First-principles data

* Al<sub>8</sub>GaAu<sub>3</sub> (Pm-3m, #221), H interstitial defect (H<sub>i</sub>): r2SCAN meta-GGA (remark: sensitive to the k-mesh) binding energy of a single interstitial H atom -1.13 eV
* TaZr<sub>8</sub>Hf<sub>11</sub>Zn<sub>19</sub>N<sub>40</sub> (Cm, #8), H interstitial defect (H<sub>i</sub>): r2SCAN meta-GGA binding energy of a single interstitial H atom 2.24 eV, change in cell volume induced by one extra hydrogen atom 0.6 Å³, M<sub>tot</sub>(host cell + one H atom) − M<sub>tot</sub>(host cell) 0.00 μ_B
* FeNi15Ga2Sb2 (R-3m): r2SCAN meta-GGA crystal density 9.42 g/cm³, ΔE vs. competing phases 31 meV/atom, atomization energy per atom 4.42 eV atom⁻¹, Fermi-level density of states 0.59 per eV per atom
* InPO<sub>4</sub> (P2<sub>1</sub>/c, #14): HSE06 hybrid DFT calculated minimum vertical gap between the valence and conduction bands 4.83 eV, calculated SOC-corrected band gap 4.76 eV; vs measured: InPO4 (orthorhombic, Cmcm): band gap 4.5 eV
* ZrGeO<sub>4</sub> (I4<sub>1</sub>/a, #88): r2SCAN meta-GGA magnetic moment per atom 0.0 Bohr magnetons per atom
* Al<sub>2</sub>BeSiAs<sub>4</sub> (Pc, #7), (010)-oriented surface: the study of adsorption in HSE06 (starting from r²SCAN's structures) adsorption energy E<sub>ads</sub> of H at the HSE06 level 0.53 eV
* ZnMgK<sub>2</sub>As<sub>2</sub> (Ibam, #72): r²SCAN+rVV10 heat of formation -0.7 eV atom⁻¹
* Hg<sub>2</sub>Zr<sub>2</sub>Hf<sub>3</sub>C<sub>2</sub>N<sub>2</sub> (R-3m, #166), (0001)-oriented surface, slab: large: the study of adsorption in BEEF-vdW (on RPBE's structures) standard deviation of the oxygen adsorption energy over the BEEF-vdW ensemble 0.21 eV
* K6Li4O5 (P2221), (100) surface: r2SCAN meta-GGA (remark: the crystal distorts in a learned potential) E<sub>vac</sub> − E<sub>VBM</sub> (semilocal DFT) 1.46 eV, χ (semilocal DFT) -0.31 eV
* Sc2Al2C3 (R-3m): r2SCAN meta-GGA crystal density 3.54 g/cm³, ΔE vs. competing phases -44 meV/atom, atomization energy per atom 6.04 eV atom⁻¹
* Al<sub>2</sub>GaBaLiN<sub>4</sub> (P4<sub>2</sub>/m, #84): r²SCAN+U ΔSCF, scaled to measurement estimated E<sub>abs</sub> (Ce³⁺, lowest 4f→5d) 2.20 eV
* AlY<sub>3</sub>O<sub>6</sub> (Pnma, #62): HSE06 hybrid DFT cell volume per atom 14 Å³ per atom